Computed values

non-crystalline In–Ga–Zn oxide with [In]:[Ga]:[Zn] = 2:3:1, Ga atom (bonded to 4 O; 3.82 Å from the defect) at interstitial H (charge -1; as H on metal; nearest metals Zn at 1.6 Å, Zn at 1.8 Å, In at 2.6 Å, Ga at 3.1 Å and Ga at 3.4 Å) by LAK on r2SCAN geometries (remark: such values missed their lab check; a learned potential made the glass; usually not the lowest form at this charge; includes a lasting rearrangement of the glass) -> C_Q(⁷¹Ga) -7.9 MHz
amorphous In-Ga-Zn oxide (In:Ga:Zn = 1:4:1), Ga atom (neighbours O at 1.77, 1.87 and 1.90 Å; H at 1.74 Å; nearest metal Ga at 3.15 Å; 1.74 Å from the defect) at an O vacancy holding one H (charge +1; as H on metal; the missing O was bonded to 1 In and 2 Ga; nearest metals Ga at 1.8 Å, Ga at 1.9 Å, In at 2.4 Å, Ga at 3.2 Å and Ga at 3.5 Å) by HSE06 on r2SCAN geometries (remark: such values missed their lab check; a learned potential made the glass) -> C_Q(⁷¹Ga) -26.3 MHz, electric field gradient asymmetry parameter 0.77